Calculated properties

Calculations on orthorhombic Cl2CrO2Ti in Pmm2 with LDA (remark: doubtful: it includes the strain energy of another functional's geometry) yield a formation enthalpy of -2.2 eV atom⁻¹.
With PBEsol, we obtain for trigonal Pb3Si3Sn2 in P3m1 a formation enthalpy of 0.3 eV atom⁻¹.
Calculations on orthorhombic Ru3Sb in Pmmn with PBE (remark: doubtful: it includes the strain energy of another functional's geometry) yield a formation enthalpy of 0.2 eV atom⁻¹.
With rev-vdW-DF2, we obtain for monoclinic ordered Hg0.5Zn0.5Te in C2/m a formation enthalpy of -0.1 eV atom⁻¹.
With PET-MAD-S 1.6 (machine-learned potential), we obtain for monoclinic As3NS12Zr2 in Pm a formation enthalpy of -0.5 eV atom⁻¹.
With PET-OMat-S (machine-learned potential), we obtain for SnGe5N8 in R-3m a formation enthalpy of 0.1 eV atom⁻¹.
With PET-OMat-S (machine-learned potential), we obtain for cubic Ag6Cl8Zn in Fm-3m a formation enthalpy of -0.7 eV atom⁻¹.
With PET-MAD-S 1.6 (machine-learned potential), we obtain for a nanosheet of GeInSbTe4 a formation enthalpy of -0.2 eV atom⁻¹.
Calculations on rhombohedral ordered ReS1.5Se0.5 in R3m with PBE+D3(BJ) yield a formation enthalpy of -0.3 eV atom⁻¹.
Calculations on orthorhombic GeHf2O8Sn in Cmm2 with r2SCAN (remark: doubtful: it includes the strain energy of another functional's geometry) yield a formation enthalpy of -2.8 eV atom⁻¹.
With PBEsol, we obtain for orthorhombic AlB2GaSb4 in Pmm2 a formation enthalpy of 0.6 eV atom⁻¹.
Calculations on GaAlNAs in P3m1 with PBE yield a formation enthalpy of -0.2 eV atom⁻¹.
Calculations on β-quartz O2Si with r2SCAN (remark: doubtful: it includes the strain energy of another functional's geometry) yield a formation enthalpy of -3.0 eV atom⁻¹. In the lab, O2Si (α-quartz, P3121) shows a formation enthalpy of -3.137 eV/atom (298 K).
With PBE, we obtain for rhombohedral HfNb in R-3m a formation enthalpy of 0.2 eV atom⁻¹.
With PBEsol, we obtain for TiSi3O8 in P3m1 a formation enthalpy of -2.9 eV atom⁻¹.
With r2SCAN, we obtain for cubic Cs2F6Si in Fm-3m a formation enthalpy of -3.4 eV atom⁻¹. In the lab, it shows a formation enthalpy of -2801 kJ/mol (298 K).
Calculations on a nanosheet of BrGe4H4N with revPBE (remark: doubtful: it includes the strain energy of another functional's geometry) yield a formation enthalpy of 0.3 eV atom⁻¹.
With PET-OMat-S (machine-learned potential), we obtain for cubic AlCd2Mn in Fm-3m a formation enthalpy of 0.3 eV atom⁻¹.
With PET-OMat-S (machine-learned potential), we obtain for monoclinic ordered NbW0.5Mo0.5 in P2/m a formation enthalpy of 0.0 eV atom⁻¹.
Calculations on rhombohedral CuMo3TaW in R3m with r2SCAN (remark: doubtful: it includes the strain energy of another functional's geometry) yield a formation enthalpy of 0.2 eV atom⁻¹.
With LDA, we obtain for orthorhombic Cu3Ni3Sb2 in Pmm2 a formation enthalpy of -0.1 eV atom⁻¹.
With rSCAN, we obtain for cubic BiCl6Cs3 in Fm-3m (remark: doubtful: it includes the strain energy of another functional's geometry) a formation enthalpy of -1.8 eV atom⁻¹.
Calculations on monoclinic BeCuN in P21/c with PBE+D4 (remark: doubtful: it includes the strain energy of another functional's geometry) yield a formation enthalpy of -0.4 eV atom⁻¹.
Calculations on Sr2ZrSnO6 in P4/mbm with PBE yield a formation enthalpy of -2.7 eV atom⁻¹.
With r2SCAN, we obtain for tetragonal Al2O6SnSr in I-42m a formation enthalpy of -2.7 eV atom⁻¹.
Calculations on tetragonal Cl3Cs2Rb in I4/mmm with PBE yield a formation enthalpy of -2.0 eV atom⁻¹.
With PBEsol, we obtain for monoclinic Bi2In2Pt in C2/c (remark: doubtful: it includes the strain energy of another functional's geometry) a formation enthalpy of -0.2 eV atom⁻¹.
With RPBE, we obtain for trigonal ordered Sn0.25Si0.75O2 in P3 (remark: doubtful: it includes the strain energy of another functional's geometry) a formation enthalpy of -2.1 eV atom⁻¹.
With r2SCAN, we obtain for monoclinic O6Si2Ti in C2 (remark: doubtful: it includes the strain energy of another functional's geometry) a formation enthalpy of -3.1 eV atom⁻¹.
With PBEsol, we obtain for trigonal C2HfMo in P-3m1 a formation enthalpy of -0.1 eV atom⁻¹.
With LDA, we obtain for monoclinic Pt2Se4TaTe2 in C2/m a formation enthalpy of -0.3 eV atom⁻¹.
With PBEsol, we obtain for tetragonal Ge2NiPd in P4mm a formation enthalpy of -0.3 eV atom⁻¹.